Simulation summary

Compound; Symmetry; System; Functional; Remark; Result
a-InGaZnO (In:Ga:Zn = 3:1:1); -; "In atom (neighbours O at 2.05, 2.07, 2.08, 2.13 and 2.24 Å; nearest metal Ga at 3.09 Å), non-defective cell, melt-quench realization 8"; LAK ΔSCF on r2SCAN geometries; "not checked against measurements; a learned potential made the glass"; core-electron binding energy shift ΔCEBE of In 3d from the In mean in the defect-free film -0.06 eV
MgAl₂O₄ spinel; -; Sc on the Mg site; r2SCAN with HSE06 band edges; "a further charge may be stable; this method missed its lab check"; "most positive stable charge state 1 e; minimum stable charge q_min 0.00 e"
amorphous oxide of Ga and Zn in the atomic ratio 5:1; -; "Ga atom (neighbours O at 1.87, 1.88, 1.90, 1.95 and 2.18 Å; nearest metal Ga at 2.91 Å; 6.79 Å from the defect) at an O vacancy (charge +1; the missing O was bonded to 4 Ga; nearest metals Ga at 1.8 Å, Ga at 2.0 Å, Ga at 2.2 Å, Ga at 2.4 Å and Ga at 3.0 Å)"; r2SCAN; "not checked against measurements; a learned potential made the glass; this method's Ga and In couplings were 30 to 70% too small in two measured radicals; the isotropic part lacks core polarization; this form is never the stable one in HSE06"; "⁶⁹Ga Fermi-contact hyperfine constant 116 MHz; ⁶⁹Ga hyperfine tensor principal component with the smallest absolute value 113 MHz; ⁶⁹Ga hyperfine principal value (intermediate in magnitude) 114 MHz; largest-magnitude ⁶⁹Ga A-tensor principal component 122 MHz"
clean TiN(100); -; ordered monolayer of the carboxylic acid C12H25NO2 (R-COOH → RCOO* + ½ H2, R = 11-aminoundecyl), 3.2 molecules per square nanometre, with 2 in the computational cell; rev-vdW-DF2; -; "gauche defect count of the molecular tails 0 per cell; average number of bonds to the surface 2 per molecule; average O–Ti bond length (molecule–surface) 2.08 angstrom"
diamond-cubic Ge; Fd-3m; Bi on Ge's site next to S on Ge's site, at the measured lattice, charge 0, spin 1/2, about Cs symmetry, nucleus: S with 3 Ge at 2.31 to 2.67 Å, part of the defect, 2.67 Å from the atom with the most spin; r2SCAN on HSE06 geometries; "this charge is never the stable one; sensitive to the k-mesh; the isotropic part lacks core polarization"; "isotropic component of the sulfur-33 hyperfine interaction 92.5 MHz; ³³S axial hyperfine coupling constant b (where A∥ = a + 2b) 9.93 MHz"
zircon-type HfSiO₄; -; complex formed by F on the O site and La on the Hf site, charge-state-specific ground-state geometry; HSEsol; not checked against measurements; "lowest eigenvalue of the elastic dipole tensor in charge state 0 (positive for lattice expansion) 23.8 eV; P_2 (q = 0), elastic dipole tensor eigenvalue with P_1 ≤ P_2 ≤ P_3 (positive for expansion) 25.5 eV; largest eigenvalue of the defect force-dipole tensor at charge 0 (positive when the defect expands the lattice) 28.2 eV"
amorphous oxide of In and Zn in the atomic ratio 1:3; -; "O atom (of a hydroxyl; neighbours Zn at 2.01 Å (which has 4 O), In at 2.10 Å (5 O), In at 2.54 Å (6 O); H at 0.997 Å; 1.0 Å from the defect) at interstitial H (charge +1; as a hydroxyl; nearest metals Zn at 2.3 Å, Zn at 2.5 Å, In at 2.8 Å, In at 2.8 Å and In at 3.0 Å)"; r2SCAN ΔSCF; "a learned potential made the glass; includes a lasting rearrangement of the glass; without the cell's charged background, about 0.2 eV higher per unit of positive charge"; core-electron binding energy shift ΔCEBE of O 1s from the O mean in the defect-free film 1.01 eV
CH2OH adsorbed on Al/Cu-terminated η2-CuAl(001) (axes b < c < a); -; -; r2SCAN+rVV10//rev-vdW-DF2; the same calculation in rev-vdW-DF2 missed its lab check; energy of formation from CH₄(g), H₂O(g) and H₂(g) 0.41 eV
single Ga-for-Co substitution 3.8 Å under the mixed Co–Si termination of CoSi₂(110); -; -; rev-vdW-DF2; this method missed its lab check on pure metals; energy to replace one cobalt atom with gallium, referred to gaseous GaH₃ less 3/2 H₂ and to ferromagnetic solid cobalt 0.86 eV
cubic BAs; No. 216; Bi on the B site, charge-state-specific ground-state geometry; HSE06; not checked against measurements; "(+2/+1) charge transition level above the VBM at -1.5% hydrostatic volume change 0.598 eV; (+2/+1) charge transition level above the VBM at +1.5% hydrostatic volume change 0.595 eV; charge transition level ε(+2/+1) relative to the VBM at -2% biaxial strain in the (001) plane, most favorable defect orientation 0.478 eV; charge transition level ε(+2/+1) relative to the VBM at +2% biaxial strain in the (001) plane, most favorable defect orientation 0.388 eV; (+2/+1) charge transition level above the VBM at -1% strain under uniaxial stress along [110], most favorable defect orientation 0.519 eV; (+2/+1) charge transition level above the VBM at +1% strain under uniaxial stress along [110], most favorable defect orientation 0.538 eV"
amorphous oxide of In and Zn in the atomic ratio 5:1; -; "O atom (bonded to 3 In and 1 Zn; 2.63 Å from the defect) at an O vacancy with one H 3.4 Å away (charge -1; as H on metal; the missing O was bonded to 3 In and 1 Zn; the metals nearest to the vacant site are In at 1.7 Å, In at 2.0 Å, In at 2.4 Å, In at 2.5 Å and Zn at 3.7 Å)"; r2SCAN; "such values missed their lab check; a learned potential made the glass; the structure isn't a minimum in HSE06; it may ionize in a larger cell; metals trap two of the electrons, and in HSE06 such forms are almost never as stable as charge +1"; "nuclear quadrupole coupling constant C_Q of ¹⁷O 2.87 MHz; quadrupole asymmetry parameter η 0.21"
surface reaction Al(CH₃)₂Cl₂* → Al(CH₃)₂Cl* + Cl* over θ-CuAl₂(101) (Al/Cu termination); -; -; rev-vdW-DF2; this method missed its lab check; energy barrier for the surface reaction from the adsorbed initial state 0.25 eV
zinc-blende GaAs; No. 216; complex formed by S on the As site and an As vacancy, μ_tot(q = 0) = 0 μB, μ_tot(q = -1) = 1 μB; HSE06 + one-dimensional multiphonon theory; "the same atoms are lower as another defect; it has rearranged away from the named sites; one vibration describes it poorly; depends on where the coupling is taken; such values missed their lab check badly, and real capture can be far faster"; "σ_n (direct multiphonon, 300 K, q = 0) 6.9e-21 cm²; σ_n (direct multiphonon, 150 K, q = 0) 3.3e-22 cm²; σ_n (direct multiphonon, 450 K, q = 0) 1.6e-20 cm²; C_n (300 K, direct multiphonon capture, defect charge q = 0 before capture) 3.3e-13 cm³/s; thermal activation energy of σ_n near 300 K, electron capture at q = 0 0.07 eV"
a-InGaZnO (In:Ga:Zn = 1:1:4); -; "O atom (bonded to 2 In and 1 Ga; 3.15 Å from the defect) at an O vacancy holding one H (charge +1; as H on metal; the missing O was bonded to 1 In and 3 Zn; nearest metals Zn at 1.8 Å, Zn at 1.8 Å, Zn at 2.0 Å, In at 2.4 Å and Ga at 3.6 Å)"; r2SCAN; "not checked against measurements; a learned potential made the glass; without the cell's charged background, about 0.2 eV higher per unit of positive charge; with the core hole its sign may differ"; "initial-state chemical shift of the O 1s binding energy from its mean in the defect-free film -0.27 eV; O 1s binding energy shift in the initial-state approximation, relative to the same atom without the defect 0.14 eV"
amorphous oxide of Ga and Zn in the atomic ratio 2:1; -; O atom (bonded to 2 Ga and 2 Zn at 1.85 to 2.24 Å), non-defective cell, melt-quench realization 5; r2SCAN; "such values missed their lab check; a learned potential made the glass"; "nuclear quadrupole coupling constant C_Q of ¹⁷O 2.68 MHz; quadrupole asymmetry parameter η 0.27"
Si(110) with adsorbed H covering the rest of the surface; -; band of the umbrella of GeH3 bonded to Si (2 modes per cell) at the reacting site after the step Ge2H6(g) → GeH3* + GeH3* (at two top atoms that face each other across a trough (bare Si and bare Si)), 1.3 nm² per periodic cell; PBEsol; the product may have lower forms; harmonic vibrational frequency (intensity-weighted average) 730 cm^-1
ZnF₂(110) + 1 ZnF₂ unit; -; ligand transfer F* + SiCl2(CH3)2 → Cl* + SiFCl(CH3)2, which hands Cl to the added Zn atom (originally bonded to 5 F), 1.65 nm² slab cell; rev-vdW-DF2//r2SCAN+rVV10; not checked against measurements; "adsorption energy before reaction (negative if bound) -0.94 eV; reaction energy from the separated reactants to the adsorbed products, before desorption -1.66 eV; ΔE_r between separated reactants and separated products, surface in its lowest-lying structure found -0.86 eV"
the reactant complex of the gas-phase protolysis MoO2F2 + CH3CH(CH3)OH → MoO2(CH3CH(CH3)O)F + HF; -; singlet; r2SCAN-D4//ωB97X-D3(BJ); not checked against measurements; enthalpy at 298 K with respect to the infinitely separated reactants -67.7 kJ/mol
a-InGaZnO (In:Ga:Zn = 3:1:2); -; "O atom (bonded to 1 In, 2 Ga and 1 Zn; 2.83 Å from the defect) at interstitial H (charge +1; as a hydroxyl; nearest metals Zn at 2.5 Å, In at 2.5 Å, In at 2.8 Å, In at 2.9 Å and Ga at 2.9 Å)"; r2SCAN; "such values missed their lab check; a learned potential made the glass"; "nuclear quadrupole coupling constant C_Q of ¹⁷O 3.18 MHz; quadrupole asymmetry parameter η 0.87"
(110) face of bare copper; -; ordered monolayer of the phosphonic acid C10H6F17O3P (R-PO(OH)2 → RPO3H* + ½ H2, R = 1H,1H,2H,2H-perfluorodecyl), 2.79 molecules per square nanometre, with 1 in the computational cell; optB88-vdW on rev-vdW-DF2 geometries; "this kind of calculation missed its lab check; such changes were mostly too negative; noisy by about 0.05 eV; a thicker slab binds a little more weakly"; work function shift relative to the uncoated surface 0.12 eV
monoclinic Ga₂O₃; -; complex formed by Ca on the Ga site and Si on the Ga site, +1 charge state, spin-1/2, at Ga sites with 4 and 6 O neighbors at average distances of 1.84 and 2.00 Å respectively, near-C1 symmetry; DD-PBE0 on HSE06 geometries; -; "net spin magnetization summed over all Ca sites 0.00 electrons; net spin magnetization summed over all Ga sites -0.01 electrons; net spin magnetization summed over all O sites 1.02 electrons; net spin magnetization summed over all Si sites 0.00 electrons"
aqueous cleavage of the Si-C bond of Si(OH)2-CH2 in the ring Si(OH)2CH2(SiH2CH2)2 (a cluster model of SiC or SiCO) by HF; -; with 3 extra explicit water molecules and 1 M etchant, via an associative route; r2SCAN-D4/SMD//B3LYP-D4; "this method missed its lab check; the change with temperature is unreliable; a lower path may exist"; lg(k/s⁻¹) per bond from Eyring theory at 80 °C and c(etchant) = 1 mol/L -11.9
hydroxylated monoclinic HfO2(-111), with 2.3 terminal OH and 2.3 bridging OH per nm²; -; "band of the C-C stretch of CH3 bonded to C (mixed with the C-C stretch of CH2 bonded to C and Si; one mode per cell) at the reacting site after the step O-H* + Si(nPr)Cl3 → O-Si(nPr)Cl2* + HCl, 1.3 nm² cell"; rev-vdW-DF2; "not checked against measurements; the product may have lower forms"; IR intensity per cell with the field normal to the surface 0.0 km/mol
N(SiH3)3/bare GaN(10-10); -; 1.01 intact molecules per nm²; r2SCAN+rVV10; at best metastable, as a reacted form is lower in r2SCAN+rVV10; "min. d(H–Ga), adsorbate H to surface Ga 1.95 angstrom; largest Si-H bond length change upon adsorption 0.033 angstrom"
Ni(CH₂CHCH₂)₂* → Ni(CH₂CHCH₂)* + CH₂CHCH₂* on the Al/Ni-terminated NiAl(110) surface with 12.8 preadsorbed Al atoms/nm²; -; slab cell with a surface area of 0.94 nm²; optB88-vdW//rev-vdW-DF2; "the same calculation in rev-vdW-DF2 missed its lab check on clean surfaces' barriers; the surface itself rearranges; it binds differently on the clean surface; the top lies below the separated reactants or products"; change in transition-state energy from the clean surface, with both energies relative to the gas -1.16 eV
amorphous Ga-Zn oxide (Ga:Zn = 1:2); -; "Zn atom (bonded to 4 O; 2.42 Å from the defect) at interstitial H (charge +1; as a hydroxyl; nearest metals Zn at 2.3 Å, Zn at 2.4 Å, Ga at 2.5 Å, Zn at 2.5 Å and Zn at 2.5 Å)"; HSE06 on r2SCAN geometries; "such values missed their lab check; a learned potential made the glass"; ⁶⁷Zn quadrupole coupling constant (C_Q) -14.8 MHz
wurtzite GaN with Be on 12.5% of the cation sites and Ge on 12.5% of the cation sites; -; stress-free, one quasi-random Ga36Be6Ge6N48 cell; r2SCAN; not checked against measurements; "static relative permittivity ε_r normal to c at constant strain 9.95; static relative permittivity ε_r along c at constant strain 11.15"
As–As bonded As dangling bond with two further Ga back-bonds, close to the Al₂O₃-on-As-terminated GaAs(001) interface; -; 1.6 Å into the GaAs from interface 2, the lower As-terminated (001) face of GaAs against Al2O3, total charge 0, reaction: As-H + HF → As-F + H2; HSE06; "one path at one site in one model; an end point may not be fully relaxed; not checked against measurements"; ΔE_rxn (separated reactants → separated products) -0.04 eV
wurtzite AlN; P63mc; Si on Al's site next to a vacancy of Al, charge -1, spin 1/2, about C1 symmetry, nucleus: N with 3 Al at 1.87 to 1.88 Å, with the most spin; DD-PBE0 on HSE06 geometries; -; "isotropic ¹⁴N hfcc 29.0 MHz; axial part b of the ¹⁴N hyperfine interaction (A∥ = a_iso + 2b) 37.4 MHz; quadrupolar coupling constant C_Q for nitrogen-14 5.51 MHz; Voronoi spin population of the atom 0.827 electrons"
a-InGaZnO (In:Ga:Zn = 1:1:2); -; "O atom (bonded to 1 In, 1 Ga and 2 Zn; 3.09 Å from the defect) at interstitial H (charge +1; as a hydroxyl; nearest metals Ga at 2.4 Å, Zn at 2.5 Å, Ga at 2.7 Å, Zn at 2.8 Å and In at 2.9 Å)"; LAK on r2SCAN geometries; "such values missed their lab check; a learned potential made the glass"; nuclear quadrupole coupling constant C_Q of ¹⁷O 2.88 MHz
a-SnO₂; -; one H2O molecule; r2SCAN+rVV10; "not checked against measurements; a learned potential made the glass; for the intact gas, which may also react with the glass"; "solution energy at the most stable site (relative to the free gas, negative if bound, median of 5 cells) -0.74 eV; solution energy E_sol including ZPE at the lowest-energy site (vs. the free gas, negative = bound, median of 5 cells) -0.65 eV"
InAl3P4; P-43m; Pt on In's site, an ordered alloy; DD-RSH-CAM; a charge may not be stable; most positive stable charge state 2 e